We ran r2SCAN on tetragonal ScCu2 in I4/mmm and found that its r2SCAN resistivity of a square wire of width 8 nm at 300 K, including any spin-orbit correction is 23.6 μΩ cm, its electron transport relaxation time τtr at 300 K (Drude model, r2SCAN, incl. any SOC correction) is 17.4 fs, its phonon-limited resistivity at 77 K from the Ziman formula (r2SCAN, including any spin-orbit correction) is 2.09 μΩ cm, its plasma frequency (r2SCAN, with any SOC correction) is 4.70 eV, its temperature coefficient of resistivity (TCR) due to electron-phonon scattering at 300 K is 0.362 % per K and its resistivity anisotropy ρ_max/ρ_min (r2SCAN, with any spin-orbit correction) is 1.22. We ran r2SCAN on tetragonal RhZn4 in I4/m and found that its G-modulus is 44 GPa and its Young modulus is 120 GPa. When Cs3Na2Cl5 in Immm is calculated with HSE06, with r²SCAN's spin-orbit correction, the computed photodiode band gap is 6.00 eV. We ran HSE06, on the structure from r²SCAN+rVV10, of the electrons alone, at long wavelengths on hexagonal YAlCO in P63mc and found that its optical birefringence from the HSE06 hybrid functional is 0.308 and its refractive index n (HSE06) is 2.512. We ran r²SCAN+rVV10 on AcTaO4 in Cmc21 and found that its volume is 14.1 A^3/atom. We ran Boltzmann equation in the hybrid HSE06 on monoclinic Mn3(AsO4)2 in P21/c and found that its mean relative phonon linewidth at 300 K (HSE06) is 15.5 %. When MgCoTi(AsO4)3 in R3c is calculated with r²SCAN+U, the maximum local magnetic moment is 3.03 μB, the μ_0M_s is 0.00 T and the ferromagnetic stabilization energy relative to the lowest competing magnetic order is -28 meV per magnetic atom. When orthorhombic Pr2Tb3Ga4 in Pnma (wavelength: 633, thickness: 10) is calculated with r²SCAN+rVV10, from the optical spectrum, the plasma frequency of the Drude term is 1.25 eV. We ran r²SCAN with independent particles and HSE06's gap, where absorption reaches 1 per μm on orthorhombic TaO(PO4) in Pnma and found that its E(α = 1 μm⁻¹) is 4.65 eV. When Hg3BeTe4 in P-43m is calculated with r2SCAN, the bulk modulus is 44 GPa. We ran r2SCAN on rhombohedral Al2CO in R-3m and found that its density is 3.44 g/cm3, its formation energy with respect to competing phases is 85 meV atom⁻¹ and its cohesive energy is 5.83 eV per atom. In experiments on Al2CO (wurtzite, P63mc), the density is 3.09 g/cm³ (X-ray density). When monoclinic LaGaTe2 in P21/m (temperature: 300) is calculated with PBEsol, the largest principal value of the PBEsol BTE lattice thermal conductivity tensor at 300 K is 1.63 W/m-K, the orientation-averaged κph at 300 K with all elements monoisotopic, from PBEsol Boltzmann transport is 1.55 W/m-K, the τ_4ph⁻¹/τ_tot⁻¹ of heat-carrying modes (300 K, BTE, PBEsol) is 15.3 %, the PBEsol BTE phonon MFP at 50% thermal conductivity accumulation at 300 K is 39.7 nm, the phonon thermal conductivity in the a direction at 300 K from the BTE with PBEsol force constants is 1.63 W/m-K and the b-axis lattice thermal conductivity κ_lat at 300 K (PBEsol, phonon BTE) is 1.47 W/m-K. When rhombohedral AlSiP in R3m is calculated with Boltzmann equation in r²SCAN, the relative coherence contribution to the lattice thermal conductivity at 300 K (BTE, r2SCAN) is 0.00 %, the κph anisotropy ratio (max/min, 300 K, r2SCAN-BTE) is 1.31, the minimum principal component of κph(300 K) from the BTE at the r²SCAN level is 68.84 W/m-K, the mean relative phonon linewidth at 300 K (BTE, r2SCAN) is 0.30 %, the Tr(κL)/3 at 300 K from DFT (r2SCAN) and the Boltzmann transport equation is 82.89 W/m-K and the isotropically averaged lattice contribution to the thermal conductivity for a crystallite size of 20 nm at 300 K (DFT, r2SCAN) is 12.0 W/m-K. When Nb4SiC3 MAX phase is calculated with r2SCAN, the r2SCAN resistivity of a square wire of width 8 nm at 300 K, including any spin-orbit correction is 44.4 μΩ cm, the electron transport relaxation time τtr at 300 K (Drude model, r2SCAN, incl. any SOC correction) is 5.5 fs, the phonon-limited resistivity at 77 K from the Ziman formula (r2SCAN, including any spin-orbit correction) is 5.64 μΩ cm, the plasma frequency (r2SCAN, with any SOC correction) is 4.19 eV, the r2SCAN phonon-limited temperature coefficient of resistivity α at 300 K with any correction for spin-orbit coupling is 0.415 % per K and the resistivity anisotropy ρ_max/ρ_min (r2SCAN, with any spin-orbit correction) is 1.69. When trigonal YCuTe2 in P3m1 (wavelength: 248) is calculated with HSE06 with independent particles, at long wavelengths, the static refractive index (HSE06, independent-particle approximation) is 3.03 and the long-wavelength birefringence in the independent-particle approximation with HSE06 bands is 0.011. We ran r²SCANh on tetragonal CaHgSi2P4 in I-4 and found that its net magnetic moment μ is 0.00 μB per atom. When Mn2Fe3Ga3 in Pmmm is calculated with r2SCAN, the ΔHf is -0.13 eV per atom. We ran r2SCAN on 2H-ZnSe and found that its r2SCAN electron-phonon coupling constant λ at a doping of 0.05 holes per atom is 0.149, its logarithmic average phonon frequency ω_log at 0.05 holes per atom in r2SCAN is 10.9 meV, its superconducting Tc from an anisotropic r2SCAN calculation at a hole concentration of 0.05 per atom is 0.0 K and its r2SCAN-calculated critical temperature for superconductivity at a hole doping level of 0.05 per atom is 0.0 K. We ran r²SCAN+rVV10 on SmCuS2 in P21/c and found that its density is 6.06 g/cm3 and its formation energy with respect to competing phases is -37 meV atom⁻¹. We ran r2SCAN on the (331) surface of SmYCo4 in F-43m and found that its E_surf is 1.42 J m⁻². We ran r2SCAN on orthorhombic YRhGe2 in Immm and found that its median-to-maximum ratio of the plasma frequencies along the three principal axes is 0.46, its solar absorptance αs (flat surface) is 49 %, its visible light transmittance of a film 10 nm thick is 27 %, its −ε′/ε″ (800 nm) is 0.00, its reflectance at 800 nm is 48 % and its polarization-dependent reflectance difference (800 nm) is 16 points. When orthorhombic KBa3Bi4O12 in Pmm2 is calculated with r²SCAN+rVV10, the density is 7.71 g/cm3, the formation energy with respect to competing phases is 0 meV atom⁻¹, the cohesive energy is 4.50 eV per atom and the density of states at the Fermi energy is 0.11 per eV per atom. We ran a photodiode's simulation (drift-diffusion, with HSE06's gap and carriers and r²SCAN+rVV10's spectrum) on wurtzite BP and found that its η × f_3dB is 0.00 GHz. We ran r²SCANh on Cu2CdSiSeS3 in Cm and found that its electronic part of the relative permittivity (εel) is 6.49, its lowest zone-centre optical mode frequency is 58 cm^-1 and its frequency of the highest optical mode at the Γ point (LO–TO splitting included) is 533 cm^-1.